{"compound": "tetragonal CdMgS2", "space_group": "P-4m2, No. 115", "method": "HSE06", "computed direct gap Eg,dir [eV]": 2.999}
{"compound": "tetragonal Br2Cl2MgRb2", "space_group": "I4/mmm, No. 139", "system": "(100)-oriented surface, film thickness 5.0 Å", "method": "PBEsol", "computed direct gap Eg,dir [eV]": 4.308}
{"compound": "rhombohedral I3InSn", "space_group": "R-3, No. 148", "system": "(0001)-oriented surface, film thickness 7.8 Å", "method": "HSE06", "computed direct gap Eg,dir [eV]": 2.638}
{"compound": "tetragonal Cu2MoSe4", "space_group": "I-42m, No. 121", "system": "ultrathin sheet, 3L", "method": "HSE12s", "computed direct gap Eg,dir [eV]": 1.941}
{"compound": "Li2O", "system": "(311) surface slab, ≈14 Å thick, Li → Cu substitution at the outermost Li sites", "method": "HSE06", "computed direct gap Eg,dir [eV]": 3.451}
{"compound": "trigonal MgPbSe3Sn", "space_group": "P3m1, No. 156", "system": "(11-20)-oriented surface, film thickness 4.1 Å", "method": "HSE06", "computed direct gap Eg,dir [eV]": 2.732}
{"compound": "orthorhombic AlP3Si", "space_group": "Pnma, No. 62", "system": "(100)-oriented surface, film thickness 8.8 Å", "method": "HSEsol", "remark": "doubtful: the cells may differ in a second way, such as a distortion that only some of them made, so their differences needn't come from the stated change", "computed direct gap Eg,dir [eV]": 1.274}
{"compound": "tetragonal Cl4Cs2O2Os", "space_group": "I4/mmm, No. 139", "method": "HISS", "computed direct gap Eg,dir [eV]": 4.242, "hole eff. mass (directional harmonic avg.) [mₑ]": 3.275}
{"compound": "monoclinic Pb3Se2Sn2Te3", "space_group": "C2/m, No. 12", "system": "(110)-oriented surface, film thickness 8.3 Å", "method": "r2SCAN", "computed direct gap Eg,dir [eV]": 0.972}
{"compound": "orthorhombic CaPb2Te3", "space_group": "Immm, No. 71", "system": "(010)-oriented surface, film thickness 6.4 Å", "method": "HSE12", "computed direct gap Eg,dir [eV]": 2.134}
{"compound": "monoclinic BrO2SrTl", "space_group": "P21/m, No. 11", "method": "PBEsol+D3(BJ)", "computed direct gap Eg,dir [eV]": 2.297}
{"compound": "tetragonal I5KRb4", "space_group": "I4/mmm, No. 139", "method": "N12", "computed direct gap Eg,dir [eV]": 3.768}
{"compound": "monoclinic BrNaO2", "space_group": "P21/c, No. 14", "system": "(010)-oriented surface, film thickness 5.7 Å", "method": "HISS", "computed direct gap Eg,dir [eV]": 4.511}
{"compound": "hexagonal LuO3Sc", "space_group": "P63/mmc, No. 194", "system": "(11-20)-oriented surface, film thickness 3.5 Å", "method": "HSE06", "computed direct gap Eg,dir [eV]": 4.700}
{"compound": "tetragonal BrCl2RbSr", "space_group": "P4/mbm, No. 127", "system": "(101)-oriented surface, film thickness 7.0 Å", "method": "GW (G0W0@r2SCAN)", "remark": "doubtful: the cells may differ in a second way, such as a distortion that only some of them made, so their differences needn't come from the stated change", "computed direct gap Eg,dir [eV]": 7.625}
{"compound": "monoclinic Pb4SSe4Sn", "space_group": "C2/m, No. 12", "system": "(010)-oriented surface, film thickness 8.5 Å", "method": "HSE06", "computed direct gap Eg,dir [eV]": 1.547}